With PBE0-D4//rev-vdW-DF2, we obtain for the sublimation 1/2 Ag2(C10H19N2)2(s) → AgC10H19N2(g) (C10H19N2 has SMILES CC(C)(C)N=C1CCC(C)(C)[N-]1) (molecular crystal, space group P21/c, 2 formula units per primitive cell) (remark: the same calculation in rev-vdW-DF2 missed its lab check on differences between like compounds) a ΔH_sub(298 K) of 238.0 kJ mol⁻¹.
Calculations on solid Au(C9H18N2)(hmds) (C9H18N2 has SMILES CC(C)N1[C-]=[N+](C(C)C)CC1) (molecular crystal, space group C2/c, 2 formula units per primitive cell) with r2SCAN-D4//rev-vdW-DF2 (remark: the same calculation in rev-vdW-DF2 missed its lab check on differences between like compounds) yield a ΔH_sub(298 K) of 130.6 kJ mol⁻¹.
Calculations on the sublimation Mg2(thd)2(dmamp)2(s) → Mg2(thd)2(dmamp)2(g) (molecular crystal, space group P-1, 1 formula unit per primitive cell) with r2SCAN+rVV10//rev-vdW-DF2 (remark: the same calculation in rev-vdW-DF2 missed its lab check on differences between like compounds) yield a ΔH_sub(298 K) of 174.6 kJ mol⁻¹.
With PBE0-D4//rev-vdW-DF2, we obtain for solid Ir(C5Me5)(cod) (molecular crystal, space group P21/c, 4 formula units per primitive cell, hypothetical packing copied from the Co analogue) (remark: the same calculation in rev-vdW-DF2 missed its lab check on differences between like compounds) a ΔH_sub(298 K) of 93.1 kJ mol⁻¹.